{"formula": "Pt3La gate on amorphous ZrO2", "xc": "r2SCAN meta-GGA", "remark": "a learned potential made the glass", "work function of the parted electrode [eV]": 3.10, "unrelaxed work of separation [J/m²]": 2.52}
{"formula": "CrTi gate on amorphous ZrO2", "xc": "r2SCAN meta-GGA", "remark": "a learned potential made the glass", "work function of the parted electrode [eV]": 3.65, "unrelaxed work of separation [J/m²]": 4.07}
{"formula": "FeIr gate on amorphous Al2O3", "xc": "r2SCAN meta-GGA", "remark": "a learned potential made the glass", "work function of the parted electrode [eV]": 4.66, "unrelaxed work of separation [J/m²]": 1.67}
{"formula": "Ir3Ni gate on amorphous ZrO2", "xc": "r2SCAN meta-GGA", "remark": "a learned potential made the glass", "work function of the parted electrode [eV]": 4.96, "unrelaxed work of separation [J/m²]": 1.92}
{"formula": "V3Ta gate on amorphous Al2O3", "xc": "r2SCAN meta-GGA", "remark": "a learned potential made the glass", "work function of the parted electrode [eV]": 3.86, "unrelaxed work of separation [J/m²]": 3.29}
{"formula": "Mg3Ir gate on amorphous ZrO2", "xc": "r2SCAN meta-GGA", "remark": "a learned potential made the glass", "work function of the parted electrode [eV]": 3.29}
{"formula": "Ir3Ti gate on amorphous HfO2", "xc": "r2SCAN meta-GGA", "remark": "a learned potential made the glass", "work function of the parted electrode [eV]": 4.19, "unrelaxed work of separation [J/m²]": 2.60}
{"formula": "Y on amorphous HfO2", "xc": "r2SCAN meta-GGA", "remark": "a learned potential made the glass", "work function of the parted electrode [eV]": 3.08}
{"formula": "Pd3Ta gate on amorphous HfO2", "xc": "r2SCAN meta-GGA", "remark": "a learned potential made the glass", "work function of the parted electrode [eV]": 4.49, "unrelaxed work of separation [J/m²]": 1.39}
{"formula": "Al3Ca gate on amorphous Al2O3", "xc": "r2SCAN meta-GGA", "remark": "a learned potential made the glass", "work function of the parted electrode [eV]": 2.69, "unrelaxed work of separation [J/m²]": 1.60}
{"formula": "SnTi gate on amorphous Al2O3", "xc": "r2SCAN meta-GGA", "remark": "a learned potential made the glass", "work function of the parted electrode [eV]": 4.18, "unrelaxed work of separation [J/m²]": 0.758}
{"formula": "PtSr on amorphous Al2O3", "xc": "r2SCAN meta-GGA", "remark": "a learned potential made the glass", "work function of the parted electrode [eV]": 2.50, "unrelaxed work of separation [J/m²]": 1.95}
{"formula": "Nb gate on amorphous Al2O3", "xc": "r2SCAN meta-GGA", "remark": "a learned potential made the glass", "work function of the parted electrode [eV]": 3.79, "unrelaxed work of separation [J/m²]": 2.51}
{"formula": "Y3Au gate on amorphous HfO2", "xc": "r2SCAN meta-GGA", "remark": "a learned potential made the glass", "work function of the parted electrode [eV]": 2.99}
{"formula": "IrNi on amorphous HfO2", "xc": "r2SCAN meta-GGA", "remark": "a learned potential made the glass", "work function of the parted electrode [eV]": 4.63, "unrelaxed work of separation [J/m²]": 2.07}
{"formula": "Ir gate on amorphous HfO2", "xc": "r2SCAN meta-GGA", "remark": "a learned potential made the glass", "work function of the parted electrode [eV]": 5.25, "unrelaxed work of separation [J/m²]": 1.91}
{"formula": "AuCu on amorphous HfO2", "xc": "r2SCAN meta-GGA", "remark": "a learned potential made the glass", "work function of the parted electrode [eV]": 4.55, "unrelaxed work of separation [J/m²]": 0.907}
{"formula": "Pt3Al gate on amorphous Al2O3", "xc": "r2SCAN meta-GGA", "remark": "a learned potential made the glass", "work function of the parted electrode [eV]": 4.95, "unrelaxed work of separation [J/m²]": 1.53}
{"formula": "Hf gate on amorphous HfSiO4", "xc": "r2SCAN meta-GGA", "remark": "a learned potential made the glass", "work function of the parted electrode [eV]": 3.42, "unrelaxed work of separation [J/m²]": 2.79}
{"formula": "GaPt gate on amorphous Al2O3", "xc": "r2SCAN meta-GGA", "remark": "a learned potential made the glass", "work function of the parted electrode [eV]": 4.49, "unrelaxed work of separation [J/m²]": 1.11}
{"formula": "BiRu gate on amorphous Al2O3", "xc": "r2SCAN meta-GGA", "remark": "a learned potential made the glass", "work function of the parted electrode [eV]": 4.00, "unrelaxed work of separation [J/m²]": 0.128}
{"formula": "Ir3W on amorphous ZrO2", "xc": "r2SCAN meta-GGA", "remark": "a learned potential made the glass", "work function of the parted electrode [eV]": 4.88, "unrelaxed work of separation [J/m²]": 2.24}
{"formula": "Be3Hf gate on amorphous HfO2", "xc": "r2SCAN meta-GGA", "remark": "a learned potential made the glass", "work function of the parted electrode [eV]": 3.90, "unrelaxed work of separation [J/m²]": 3.52}
{"formula": "Ru3Al on amorphous HfO2", "xc": "r2SCAN meta-GGA", "remark": "a learned potential made the glass", "work function of the parted electrode [eV]": 4.37, "unrelaxed work of separation [J/m²]": 2.42}
{"formula": "Ti3Pt gate on amorphous Al2O3", "xc": "r2SCAN meta-GGA", "remark": "a learned potential made the glass", "work function of the parted electrode [eV]": 3.63, "unrelaxed work of separation [J/m²]": 3.52}
{"formula": "IrLu gate on amorphous ZrO2", "xc": "r2SCAN meta-GGA", "remark": "a learned potential made the glass", "work function of the parted electrode [eV]": 3.24, "unrelaxed work of separation [J/m²]": 3.89}
{"formula": "La gate on amorphous ZrO2", "xc": "r2SCAN meta-GGA", "remark": "a learned potential made the glass", "work function of the parted electrode [eV]": 2.82}
{"formula": "Be3Pt gate on amorphous ZrO2", "xc": "r2SCAN meta-GGA", "remark": "a learned potential made the glass", "work function of the parted electrode [eV]": 4.04, "unrelaxed work of separation [J/m²]": 3.41}
{"formula": "PtSi3 on amorphous ZrO2", "xc": "r2SCAN meta-GGA", "remark": "a learned potential made the glass", "work function of the parted electrode [eV]": 4.73, "unrelaxed work of separation [J/m²]": 2.19}
{"formula": "CdTa on amorphous HfO2", "xc": "r2SCAN meta-GGA", "remark": "a learned potential made the glass", "work function of the parted electrode [eV]": 3.83, "unrelaxed work of separation [J/m²]": 0.933}
{"formula": "Pd3Al gate on amorphous ZrO2", "xc": "r2SCAN meta-GGA", "remark": "a learned potential made the glass", "work function of the parted electrode [eV]": 4.60, "unrelaxed work of separation [J/m²]": 1.26}
{"formula": "HfPt on amorphous ZrO2", "xc": "r2SCAN meta-GGA", "remark": "a learned potential made the glass", "work function of the parted electrode [eV]": 3.72, "unrelaxed work of separation [J/m²]": 4.07}